DFT results

Pt$_{2}$Ni, (0001) film, thickness ≈ 13 Å, indexed as {111} in the underlying cubic cell, Ir substituted for the outermost Pt by PBE → electron work function 5.51 eV
RuB$_{2}$ (space group Pmmn, orthorhombic), (100) surface, film thickness 10.0 Å by LDA → electron work function 5.29 eV